First-principles data

## AgInC4N4 in #215, at 6 GPa
B3PW91 results
calculated band gap: 5.90 eV